Computed values

When HfO₆PbRu₂ (P4/mmm, tetragonal) is calculated with MACE-MPA-0 (machine-learned potential), the lowest optical phonon at the zone centre (negative if imaginary) is -222.1 cm⁻¹.